compound & space group & system & functional & remark & formation enthalpy [eV per atom] & measured \\
\hline
monoclinic tantalum niobium oxide TaNb$_3$O$_{10}$ & Pm, #6 & - & MACE-MPA-0 (machine-learned potential) & - & -2.73 & - \\
monoclinic indium aluminum oxide InAlO$_3$ & C2/m, #12 & - & PBE+D3(BJ) & doubtful: it includes the strain energy of another functional's geometry & -2.26 & - \\
tetragonal hafnium zirconium titanium oxide Hf$_2$ZrTiO$_8$ & P$\bar{4}$2m, #111 & - & r²SCAN & doubtful: it includes the strain energy of another functional's geometry & -3.72 & - \\
tetragonal GeZrO$_4$ & P4/nbm, #125 & - & GGA-PBE & - & -2.49 & - \\
In2Al3As3P2 & Imm2 & - & MACE-MPA-0 (machine-learned potential) & - & -0.41 & - \\
MnBi & P63/mmc & - & rev-vdW-DF2 & doubtful: it includes the strain energy of another functional's geometry & 0.27 & formation enthalpy = -4.7 kcal/mol (298 K) \\
trigonal strontium aluminum silicide SrAl$_2$Si$_2$ & P$\bar{3}$m1, #164 & - & GGA-PBE & doubtful: it includes the strain energy of another functional's geometry & -0.30 & - \\
monoclinic sodium silver fluoride NaAgF$_2$ & Pm, #6 & - & SevenNet-l3i5 (machine-learned potential) & - & -1.89 & - \\
tetragonal Ba$_2$Sr$_2$Hf$_3$ZrO$_{12}$ & P4mm, #99 & - & MACE-MPA-0+D3(BJ) (machine-learned potential) & - & -3.58 & - \\
orthorhombic sodium silver antimonide Na$_2$AgSb & Cmcm, #63 & - & PET-MAD-S 1.6 (machine-learned potential) & - & -0.45 & - \\
As$_2$I$_2$MoW & - & isolated sheet & MACE-MPA-0 (machine-learned potential) & - & 0.10 & - \\
orthorhombic iron cobalt boride FeCoB$_2$ & Pmn2$_1$, #31 & - & GGA-PBEsol & - & -0.43 & - \\
cubic indium antimonide InSb$_7$ & Im$\bar{3}$m, #229 & - & GGA-PBE & - & 0.20 & - \\
wurtzite aluminium nitride & P6$_3$mc, #186 & - & LAK & doubtful: it includes the strain energy of another functional's geometry & -1.61 & formation enthalpy = -318 kJ/mol (298.15 K) \\
Fe2P-type Pt2Ge & P-62m & - & LDA & doubtful: it includes the strain energy of another functional's geometry & -0.36 & - \\
tetragonal bismuth gallium aluminum antimonide Bi$_2$GaAlSb$_4$ & I$\bar{4}$2m, #121 & - & r²SCAN & - & 0.10 & - \\